First-principles data

MoSi2 in I4/mmm, #139 (C11b crystal, shear plane (110), shear direction [1-11], cell otherwise free to relax) was studied in r²SCAN, where its distance between the Si-Si neighbours that the load stretches most (at 17.5% shear strain) equals 2.876 Å, its distance between the Si-Si neighbours that the load stretches most (at 21% shear strain) equals 2.929 Å, its distance between the Si-Si neighbours that the load stretches most (at 24.5% shear strain) equals 2.980 Å, its distance between the Si-Si neighbours that the load stretches most (at 28% shear strain) equals 3.030 Å and its distance between the Si-Si neighbours that the load stretches most (at 31.5% shear strain) equals 3.072 Å.